the molybdenum chromium boride Mo2Cr3B2 (space group C2/m, monoclinic) was studied in r2SCAN, where its mean Bader atomic volume of molybdenum equals 13.5 Å3, its mean Bader atomic volume of chromium equals 10.7 Å3 and its mean Bader atomic volume of boron equals 8.8 Å3. Within r2SCAN, LiEuSiO4 (space group P21/c, monoclinic) is found to have a mean Bader atomic volume of lithium of 3.2 Å3, a mean Bader atomic volume of europium of 15.2 Å3, a mean Bader atomic volume of silicon of 2.8 Å3 and a mean Bader atomic volume of oxygen of 16.3 Å3.